Computed values

| Formula | Symmetry | Case | Functional | Electron affinity χ [eV] | observed |
|---|---|---|---|---|---|
| Gd2O3 | Ia-3 | (110) surface, ending in GdO2 over O, from the bulk band edges | HSE06 | 0.56 | Gd2O3 (Ia-3): electron affinity 2.5 eV |
| hexagonal Cd(OH)Cl | P63mc, No. 186 | (10-10) slab, terminated by a half-occupied layer of O2H2, with CdCl beneath, from the bulk band edges | r2SCAN+rVV10 | 4.68 | - |